Computed values

When Si–Ca–O glass (27.5 at.% Si, 8.7 at.% Ca and 63.8 at.% O) is calculated with r2SCAN with HSE06's shift (remark: a learned potential made the glass), the calculated Tauc gap energy E<sub>T</sub> is 6.747 eV and the n at 633 nm is 1.552.

We ran r2SCAN with HSE06's shift on Ta–Si–Ti–O glass (20.1 at.% Ta, 5.1 at.% Si, 4.8 at.% Ti and 70 at.% O) (remark: a learned potential made the glass) and found that its calculated Tauc gap energy E<sub>T</sub> is 4.551 eV and its n at 633 nm is 2.062.

We ran r2SCAN with HSE06's shift on Ta–Hf–O glass (15.7 at.% Ta, 15.1 at.% Hf and 69.3 at.% O) (remark: a learned potential made the glass) and found that its calculated Tauc gap energy E<sub>T</sub> is 4.746 eV and its n at 633 nm is 2.121.

We ran r2SCAN with HSE06's shift on Hf–Zr–Si–O glass (15.3 at.% Hf, 11.7 at.% Zr, 6.3 at.% Si and 66.7 at.% O) (remark: a learned potential made the glass) and found that its calculated Tauc gap energy E<sub>T</sub> is 5.270 eV and its n at 633 nm is 2.034.